{"formula": "heavily doped Si (Fd-3m) with Mg substituting for 0.781% of the host atoms (3.9×10²⁰ cm⁻³)", "case": "neutral dopants in a periodic supercell, undoped r2SCAN lattice parameters, without SOC", "xc": "r²SCAN", "remark": "not checked against measurements; its carriers are neither clearly free nor bound", "magnetic moment per dopant [μB]": 1.95, "magnetic moment on Mg [μB]": 0.06, "magnetic moment on Mg's neighbors [μB]": 0.37}
{"formula": "3.0×10²¹ cm⁻³ Tl-doped SiC (polytype 4H, P63mc, Si-site dopant fraction 6.25%)", "case": "neutral dopants periodically arranged on hexagonal sites (4 C neighbors, symmetry 3m), undoped lattice constants from r2SCAN, SOC omitted", "xc": "TASK on r2SCAN geometries", "remark": "not checked against measurements; another form is close in energy, and other methods may prefer it; its carriers are neither clearly free nor bound", "magnetic moment per dopant [μB]": 0.47, "magnetic moment on Tl [μB]": 0.05, "magnetic moment on Tl's neighbors [μB]": 0.25}
{"formula": "MgZnO2:Mo (space group Pmc2₁) with Mo substituting 6.25% of Mg, [Mo_Mg] = 1.3×10²¹ cm⁻³", "case": "ordered alloy, periodic array of neutral dopants, at the undoped r2SCAN lattice, site symmetry 1, no spin-orbit coupling", "xc": "TASK on r2SCAN geometries", "remark": "not checked against measurements; another form is close in energy, and other methods may prefer it; its carriers are neither clearly free nor bound", "magnetic moment per dopant [μB]": 3.71, "magnetic moment on Mo [μB]": 2.78, "magnetic moment on Mo's neighbors [μB]": 0.13}
{"formula": "α-Ga2O3 (R-3c) with Ce on 6.25% of the Ga sites (2.6×10²¹ cm⁻³)", "case": "periodic array of neutral dopants, at the undoped r2SCAN lattice, no spin-orbit coupling", "xc": "r²SCAN", "remark": "not checked against measurements; dopant states pin the Fermi level, so the carrier count is an estimate", "magnetic moment per dopant [μB]": 0.92, "magnetic moment on Ce [μB]": 0.82, "magnetic moment on Ce's neighbors [μB]": -0.03}
{"formula": "4H-SiC (P63mc) with N on 0.781% of the Si sites (3.8×10²⁰ cm⁻³)", "case": "periodic array of neutral dopants, site beside 4 C (quasi-cubic), at the undoped r2SCAN lattice, site symmetry m, no spin-orbit coupling", "xc": "TASK on r2SCAN geometries", "remark": "not checked against measurements; another form is close in energy, and other methods may prefer it", "magnetic moment per dopant [μB]": 1, "magnetic moment on N [μB]": 0.26, "magnetic moment on N's neighbors [μB]": 0.27}
{"formula": "rutile GeO2 (P42/mnm) doped with W on 6.25% of the Ge sites (2.2×10²¹ cm⁻³)", "case": "supercell with periodic neutral dopants, lattice constants from r2SCAN for the undoped host, mmm site, no spin-orbit", "xc": "LAK on r2SCAN geometries", "remark": "not checked against measurements; another form is close in energy, and other methods may prefer it", "magnetic moment per dopant [μB]": 2, "magnetic moment on W [μB]": 1.54, "magnetic moment on W's neighbors [μB]": 0.05}
{"formula": "C-substituted InAlP2 (P-4m2, 12.5% of the Al sublattice, dopant concentration 1.4×10²¹ cm⁻³)", "case": "ordered alloy, neutral dopant supercell, cell not relaxed after doping (undoped r2SCAN lattice), m site, no spin-orbit", "xc": "HSE06 on r2SCAN geometries", "remark": "not checked against measurements; another form is close in energy, and other methods may prefer it", "magnetic moment per dopant [μB]": 1, "magnetic moment on C [μB]": 0.34, "magnetic moment on C's neighbors [μB]": 0.04}
{"formula": "α-Ga2O3 (R-3c) with Nb on 3.12% of the Ga sites (1.3×10²¹ cm⁻³)", "case": "periodic array of neutral dopants, at the undoped r2SCAN lattice, no spin-orbit coupling", "xc": "r²SCAN", "remark": "not checked against measurements; dopant states pin the Fermi level, so the carrier count is an estimate", "magnetic moment per dopant [μB]": 1.93, "magnetic moment on Nb [μB]": 1.45, "magnetic moment on Nb's neighbors [μB]": 0.06}
{"formula": "heavily carbon-doped GaP (F-43m, 1.5×10²¹ dopant atoms/cm³ on 6.25% of the gallium sites)", "case": "neutral dopants in a periodic supercell, undoped r2SCAN lattice parameters, without SOC", "xc": "TASK on r2SCAN geometries", "remark": "not checked against measurements", "magnetic moment per dopant [μB]": 0.68, "magnetic moment on C [μB]": 0.11, "magnetic moment on C's neighbors [μB]": 0.16}
{"formula": "InAlP2 (space group P-4m2) in which Sn replaces 6.25% of the Al atoms (6.8×10²⁰ cm⁻³)", "case": "non-SOC calculation, ordered alloy host at its undoped r2SCAN lattice constants, periodic neutral impurity array", "xc": "r²SCAN", "remark": "not checked against measurements; its carriers are neither clearly free nor bound", "magnetic moment per dopant [μB]": 0.95, "magnetic moment on Sn [μB]": 0.15, "magnetic moment on Sn's neighbors [μB]": 0.32}